Computed values

Q: What does HISS give for Li14 Mn2 O9 [P-3, trigonal] (+3% equibiaxial strain in (0001))?
A: The maximum local spin moment is 4.143 μB, the energy difference ΔE with respect to the unstrained lattice is 7.424 meV atom⁻¹ and the average in-plane stress (tensile positive) is 4.115 GPa.

Q: What does DFT (PBEsol) give for Ba2 Fe3 Ga1 O8 [P3, trigonal] (remark: not the ground state)?
A: The maximum local spin moment is 3.663 μB.

Task: estimate the DFT (PBEsol) result for Cl1 Cs2 F5 Na1 V1 [I4mm, tetragonal] (alternating spin-up and spin-down (110) planes).
Answer: maximum local spin moment 1.778 μB and energy relative to the solution obtained from ferromagnetic initial spins -0.21 meV per V atom

Task: estimate the r2SCAN meta-GGA result for Fe2 Mg4 Nb1 Rh8 Zr1 [I4/mmm, tetragonal].
Answer: maximum local spin moment 3.460 μB